{"formula": "BaRhO3", "sg": "C2/m, no. 12", "xc": "r²SCAN", "net magnetic moment [μB per atom]": 0.20}
{"formula": "TmPt3Si2", "sg": "C2/m", "xc": "r²SCAN", "remark": "4f moments left out", "net magnetic moment [μB per atom]": 0.00}
{"formula": "Sc2MgHf", "sg": "Pmmn, no. 59", "xc": "r²SCAN", "net magnetic moment [μB per atom]": 0.53}
{"formula": "GeTeCl2", "sg": "Pnna, no. 52", "xc": "r²SCAN+rVV10", "net magnetic moment [μB per atom]": 0.00}
{"formula": "KBa16Cu15O24", "sg": "Cm", "xc": "r²SCANh", "net magnetic moment [μB per atom]": 0.00}
{"formula": "Ag16Hg7RhGe8S32", "sg": "P1, no. 1", "xc": "r²SCAN", "net magnetic moment [μB per atom]": 0.00}
{"formula": "ScTi4N5", "sg": "C2/m, no. 12", "xc": "r²SCAN", "net magnetic moment [μB per atom]": 0.00}
{"formula": "TaSb7F40", "sg": "P-1, no. 2", "xc": "rev-vdW-DF2", "net magnetic moment [μB per atom]": 0.00}
{"formula": "Sm2Te5", "sg": "Cmcm, no. 63", "xc": "r²SCAN+rVV10", "remark": "4f moments left out", "net magnetic moment [μB per atom]": 0.00}
{"formula": "Cs2PtSb2", "sg": "Cmcm, no. 63", "xc": "r²SCAN+rVV10", "net magnetic moment [μB per atom]": 0.00}
{"formula": "RbAuTe", "sg": "Pmma, no. 51", "xc": "r²SCAN", "net magnetic moment [μB per atom]": 0.00}
{"formula": "BaSc2O2", "sg": "I4/mmm, no. 139", "xc": "r²SCAN+rVV10", "net magnetic moment [μB per atom]": 0.00}
{"formula": "Y3C2", "sg": "P-3m1, no. 164", "xc": "r²SCAN+D4", "net magnetic moment [μB per atom]": 0.00}
{"formula": "Hf2ON2", "sg": "P1, no. 1", "xc": "r²SCAN+rVV10", "net magnetic moment [μB per atom]": 0.00}
{"formula": "BaIn", "sg": "Cmcm, no. 63", "xc": "r²SCAN", "net magnetic moment [μB per atom]": 0.00}
{"formula": "AgPbBiTe3", "sg": "P3m1, no. 156", "xc": "r²SCAN+rVV10", "net magnetic moment [μB per atom]": 0.00}
{"formula": "PdSnF6", "sg": "R-3, no. 148", "xc": "r²SCAN", "net magnetic moment [μB per atom]": 0.00}
{"formula": "CaZrGe2O7", "sg": "C2", "xc": "r²SCAN", "net magnetic moment [μB per atom]": 0.00}
{"formula": "In2TiO5", "sg": "Pnma, no. 62", "xc": "r²SCAN+rVV10", "net magnetic moment [μB per atom]": 0.00}
{"formula": "Sr7Ge3O2", "sg": "Cmmm, no. 65", "xc": "r²SCAN", "net magnetic moment [μB per atom]": 0.00}
{"formula": "Ba2ZnTeO6", "sg": "C2/m", "xc": "r²SCAN+rVV10", "net magnetic moment [μB per atom]": 0.00}
{"formula": "Sr2LaN2", "sg": "R-3m, no. 166", "xc": "r²SCAN+rVV10", "net magnetic moment [μB per atom]": 0.00}
{"formula": "La2In", "sg": "P-6m2", "xc": "r²SCAN", "net magnetic moment [μB per atom]": 0.00}
{"formula": "Sc3Mg4Al", "sg": "Immm, no. 71", "xc": "r²SCAN", "net magnetic moment [μB per atom]": 0.00}